Computed values

| compound | symmetry | case | theory | result |
|---|---|---|---|---|
| Rb2KLaF6 | P21/c, #14 | - | r²SCAN | energy of formation -3.52 eV/atom |
| LaIr2Sn2 | P4/nmm, #129 | - | r²SCAN | energy of formation -0.68 eV/atom |
| ThPt3Hg | I4/mmm, #139 | NSP calculation | r²SCAN+rVV10 | density 17.34 g/cm³; cohesive energy 5.91 eV/atom; states at Fermi level 0.27 per eV per atom |
| CeRhGe | Pnma, #62 | - | r²SCAN | largest atomic moment 0.80 μB; magnetisation 0.00 T; size of the spin polarisation at Fermi level 0.0 %; lead of parallel spins over the best other order -9 meV per magnetic atom |
| GaAs containing 2×10¹³ Ge atoms/cm³ and strained by +0.6% | - | - | effective-mass theory with HSE06 parameters and dopant level | binding energy 25.9 meV; rms radius 3.67 nm |
| Ag2Si2O5 | P21, #4 | - | r²SCAN | volume 14.3 Å³/atom |
| BN: monolayer hexagonal BN with 1 B, 1 F and 1 O added, and 2 N removed, structure 7db469 | - | - | PBEsol | energy from the start -0.38 eV |
| Rh2Pt3Ga | P63/mcm, #193 | - | GGA-PBEsol | net moment 0.00 μB/atom |
| CsNO2(100) slab | Cmcm, #63 | - | r²SCAN+rVV10 | surface energy 0.18 J/m2 |
| HfO2: monoclinic HfO2 with 1 Ti and 2 H added, and 1 Hf removed, structure 1663db | - | - | PBEsol | energy from the start 0.67 eV |
| CaFe2O4-type NaScHfO4 | - | - | r²SCAN | hole self-trapping energy 0.81 eV; depth of the self-trapped hole's level 2.27 eV |
| NaGe2N3 | Cmc21, #36 | - | an optimally tuned hybrid (PBE-based) | tuned share of exact exchange at short range 23.8 %; spread of the Wannier function that it's tuned on 1.45 Å² |